Simulation summary

MoF6 adsorbed on a bare RuO2(110) slab (associative (non-dissociative) adsorption at 0.85 nm⁻²) was studied in r²SCAN+rVV10 (remark: the slab's magnetism is unchecked; the slab's magnetism is probably much exaggerated; at best metastable, as a reacted form is lower in r2SCAN+rVV10), where its deformation energy of the substrate equals 0.12 eV, its adsorbate contribution to the deformation energy equals 1.02 eV, its interaction energy between the distorted adsorbate and distorted surface equals -3.29 eV and its non-local dispersion part of the adsorption energy equals -0.44 eV.

Within r²SCAN+rVV10, atomic Cl adsorbed on bare TiN(111), ending in Ti (coverage of 1.08 × 10¹⁴ cm⁻²) (remark: the slab's magnetism is unchecked; the slab's magnetism is probably much exaggerated) is found to have a deformation energy of the substrate of 0.03 eV, an interaction energy between the distorted adsorbate and distorted surface of -5.42 eV, a non-local dispersion part of the adsorption energy of -0.16 eV, a change in zero-point energy upon adsorption of 0.04 eV and a maximum harmonic frequency of the adsorbate of 332 cm⁻¹.

Within r²SCAN+rVV10, MeSH adsorbed on bare anatase TiO2(101) (associative (non-dissociative) adsorption at 0.86 nm⁻²) is found to have a deformation energy of the substrate of 0.14 eV, an adsorbate contribution to the deformation energy of 0.02 eV, an interaction energy between the distorted adsorbate and distorted surface of -1.12 eV, a non-local dispersion part of the adsorption energy of -0.24 eV, a change in zero-point energy upon adsorption of 0.06 eV and a maximum harmonic frequency of the adsorbate of 3152 cm⁻¹.

Within r²SCAN+rVV10, HexSH adsorbed on amorphous HfO2 with 6.7 OH per nm² (associative (non-dissociative) adsorption at 0.84 nm⁻²) (remark: one small patch, and a learned potential made the glass) is found to have a deformation energy of the substrate of 0.15 eV, an adsorbate contribution to the deformation energy of 0.09 eV, an interaction energy between the distorted adsorbate and distorted surface of -1.47 eV and a non-local dispersion part of the adsorption energy of -0.64 eV.

Within r²SCAN+rVV10, H2 adsorbed on α-cristobalite SiO2(101) with 4.9 Si-CH3 per nm² (coverage 0.61 per nm², intact) is found to have a deformation energy of the substrate of 0.00 eV, an adsorbate contribution to the deformation energy of 0.00 eV, an interaction energy between the distorted adsorbate and distorted surface of -0.05 eV, a non-local dispersion part of the adsorption energy of -0.03 eV, a change in zero-point energy upon adsorption of 0.05 eV and a maximum harmonic frequency of the adsorbate of 4389 cm⁻¹.

HfI4 on clean β-Mo2N(001) (associative (non-dissociative) adsorption at 0.69 nm⁻²) was studied in r²SCAN+rVV10 (remark: the surface is metastable, as it has a lower form), where its deformation energy of the substrate equals 0.66 eV, its adsorbate contribution to the deformation energy equals 3.04 eV, its interaction energy between the distorted adsorbate and distorted surface equals -8.79 eV, its non-local dispersion part of the adsorption energy equals -1.15 eV, its change in zero-point energy upon adsorption equals 0.01 eV and its maximum harmonic frequency of the adsorbate equals 149 cm⁻¹.

H2O2 adsorbed on hydroxylated hexagonal La2O3(0001) with 10.0 OH per nm² (associative (non-dissociative) adsorption at 0.83 nm⁻²) was studied in r²SCAN+rVV10 (remark: one of several forms of this termination; the surface is metastable, as it has a lower form), where its deformation energy of the substrate equals 0.29 eV, its adsorbate contribution to the deformation energy equals 0.20 eV, its interaction energy between the distorted adsorbate and distorted surface equals -1.78 eV, its non-local dispersion part of the adsorption energy equals -0.21 eV, its change in zero-point energy upon adsorption equals 0.05 eV and its maximum harmonic frequency of the adsorbate equals 3217 cm⁻¹.

atomic O adsorbed on GaAs(100)-(2×2), ending in As-S pairs (coverage 0.78 per nm²) was studied in r²SCAN+rVV10 (remark: a bond of the surface opens), where its deformation energy of the substrate equals 0.91 eV, its interaction energy between the distorted adsorbate and distorted surface equals -5.89 eV, its non-local dispersion part of the adsorption energy equals -0.06 eV, its change in zero-point energy upon adsorption equals 0.08 eV and its maximum harmonic frequency of the adsorbate equals 801 cm⁻¹.

NO2 adsorbed on bare Cu(111) (coverage 1.14 per nm², intact) was studied in r²SCAN+rVV10, where its deformation energy of the substrate equals 0.06 eV, its adsorbate contribution to the deformation energy equals 0.54 eV, its interaction energy between the distorted adsorbate and distorted surface equals -2.39 eV, its non-local dispersion part of the adsorption energy equals -0.20 eV, its change in zero-point energy upon adsorption equals 0.04 eV and its maximum harmonic frequency of the adsorbate equals 1252 cm⁻¹.

WF6 adsorbed on a bare AlN(10-10) slab (associative (non-dissociative) adsorption at 1.08 nm⁻²) was studied in r²SCAN+rVV10 (remark: partly dissociated, with a bond stretched by over 18%; at best metastable, as a reacted form is lower in r2SCAN+rVV10), where its deformation energy of the substrate equals 2.45 eV, its adsorbate contribution to the deformation energy equals 5.68 eV, its interaction energy between the distorted adsorbate and distorted surface equals -12.17 eV and its non-local dispersion part of the adsorption energy equals -0.44 eV.

AlMeCl2 adsorbed on Si(100)-(2×1), with one OH and one H on each dimer, and every OH on the same side of the row (associative (non-dissociative) adsorption at 0.85 nm⁻²) was studied in r²SCAN+rVV10, where its deformation energy of the substrate equals 0.32 eV, its adsorbate contribution to the deformation energy equals 0.43 eV, its interaction energy between the distorted adsorbate and distorted surface equals -2.57 eV and its non-local dispersion part of the adsorption energy equals -0.33 eV.

Si(nPr)(OMe)3 adsorbed on β-Si3N4(0001) with 6.0 NH2 and 6.0 NH per nm² (associative (non-dissociative) adsorption at 0.67 nm⁻²) was studied in r²SCAN+rVV10, where its deformation energy of the substrate equals 0.03 eV, its adsorbate contribution to the deformation energy equals 0.02 eV, its interaction energy between the distorted adsorbate and distorted surface equals -0.82 eV and its non-local dispersion part of the adsorption energy equals -0.44 eV.

Within r²SCAN+rVV10, WF6 adsorbed on fluorinated monoclinic ZrO2(-111), with 18.0 F per nm² (coverage 0.75 per nm², intact) (remark: the surface is metastable, as it has a lower form) is found to have a deformation energy of the substrate of 0.14 eV, an adsorbate contribution to the deformation energy of 0.07 eV, an interaction energy between the distorted adsorbate and distorted surface of -0.72 eV and a non-local dispersion part of the adsorption energy of -0.33 eV.

MoF6 adsorbed on Co(0001), with a full layer of H in fcc hollows (coverage 1.19 per nm², intact) was studied in r²SCAN+rVV10, where its deformation energy of the substrate equals 0.02 eV, its adsorbate contribution to the deformation energy equals 0.09 eV, its interaction energy between the distorted adsorbate and distorted surface equals -0.74 eV and its non-local dispersion part of the adsorption energy equals -0.27 eV.

adsorbed HI on a bare α-Al2O3 (0001) surface (associative (non-dissociative) adsorption at 0.73 nm⁻²) was studied in r²SCAN+rVV10 (remark: at best metastable, as a reacted form is lower in r2SCAN+rVV10), where its deformation energy of the substrate equals 0.11 eV, its adsorbate contribution to the deformation energy equals 0.00 eV, its interaction energy between the distorted adsorbate and distorted surface equals -0.67 eV, its non-local dispersion part of the adsorption energy equals -0.16 eV, its change in zero-point energy upon adsorption equals 0.03 eV and its maximum harmonic frequency of the adsorbate equals 2289 cm⁻¹.

Within r²SCAN+rVV10, SiF4 on the rutile SnO2(110) facet, hydroxylated with 4.7 terminal and 4.7 bridging OH per nm² (associative (non-dissociative) adsorption at 0.78 nm⁻²) is found to have a deformation energy of the substrate of 0.65 eV, an adsorbate contribution to the deformation energy of 1.51 eV, an interaction energy between the distorted adsorbate and distorted surface of -2.65 eV, a non-local dispersion part of the adsorption energy of -0.24 eV, a change in zero-point energy upon adsorption of 0.03 eV and a maximum harmonic frequency of the adsorbate of 944 cm⁻¹.